Simulation summary

crystal, symmetry, theory, calculated E_g [eV]
TlAg23S8F8, P1, evGW0, 1.55